DFT results

1. CaAuAs [#186]: BEEF-vdW elastic constant C44 18.30 GPa, Poisson's ratio (Hill average) 0.306, longitudinal speed of sound in a polycrystal 3.406 km/s, transverse speed of sound in a polycrystal 1.802 km/s, elastic Debye temperature 209.2 K
2. PdIn2SnBi [#156]: PET-OMat-S (machine-learned potential) volume 27.1 Å³ per atom
3. Ti4GaAlN2 [#187]: hybrid DFT (HSE06) theoretical band gap 0.00 eV
4. Na2YBiSe4 [#10]: DFT (LDA) volume 24.8 Å³ per atom
5. B2 NiMn [Pm-3m]: AM05 density of states within about 0.2 eV of the Fermi level 0.777 states/eV per atom, mean Fermi velocity 3.322 10⁵ m/s, spin polarisation near the Fermi level -64.22 %, largest spin moment on one atom 3.393 μB
6. PdAuNiSn2 [#156], ε_biax = -0.5% in the (10-10) plane: MACE-MPA-0 (machine-learned potential) volume 18.8 Å³ per atom
7. Pb3STeSe [Cmcm]: DFT (r2SCAN) hole mass (harmonic mean over directions) 0.152 m_e
8. TaRh2 [#65], ε_biax = +1.6% in the (001) plane: DFT (r2SCAN) (remark: without LO-TO splitting) top optical phonon 233 cm⁻¹
9. Cu4TiTe4 [#121]: DFT (r2SCAN) (remark: without LO-TO splitting) top optical phonon 281 cm⁻¹
10. TaMo8 [I4/mmm], at 3 GPa: DFT-PBEsol volume 15.4 Å³ per atom
11. Y2CoPtB [P4/mmm]: DFT-PBEsol energy of formation -0.46 eV per atom
12. PdRu7Si4 [I-42m], on the lattice of PdPt7Si4: DFT-PBEsol lowest optical phonon at the zone centre (negative if imaginary) 99.55 cm⁻¹
13. YCuBC [#129]: DFT (r2SCAN) density of states within about 0.2 eV of the Fermi level 0.251 states/eV per atom
14. ThSi2-type YSi2 [I41/amd]: MVS density of states within about 0.2 eV of the Fermi level 0.391 states/eV per atom
15. SrCuN [#131], using the CaCuN cell parameters: WC theoretical band gap 0.00 eV
16. Ge2N2O [#36], +3% axial strain in the [010] direction: DFT (r2SCAN) (remark: without LO-TO splitting) top optical phonon 914 cm⁻¹